La on Hf's site next to Si on Hf's site in HfZrO4 (Pc) (polar orthorhombic phase, Hf and Zr in alternate (001) planes, charge 0, spin 1/2, about C1 symmetry, nucleus: Zr with 7 O at 2.06 to 2.33 Å, 2.17 Å from the atom with the most spin) was studied in DD-PBE0 on HSE06 geometries (remark: a lower, rearranged state exists; the isotropic part is numerically unsure by about 3 MHz; the isotropic part lacks core polarization), where its ⁹¹Zr isotropic hyperfine coupling constant equals -0.13 MHz.
The complex formed by Ga incorporated on the Zr sublattice and Al incorporated on the Zr sublattice in monoclinic zirconium dioxide (P2_1/c, monoclinic) (charge -1, spin 1/2, about C1 symmetry, nucleus: Zr with 7 O at 2.05 to 2.28 Å, 3.44 Å from the atom with the most spin) was studied in r2SCAN on HSE06 geometries (remark: this charge is never the stable one; the isotropic part is numerically unsure by about 3 MHz; the isotropic part lacks core polarization; in a test radical the isotropic part was over 25% off the all-electron value), where its ⁹¹Zr isotropic hyperfine coupling constant equals 2.39 MHz.